Calculated properties

crystal  symmetry  theory  elastic stiffness coefficient c$_{44}$ [GPa]
Mo$_2$Co  I4/mcm  PET-OMat-S (machine-learned potential)  106.3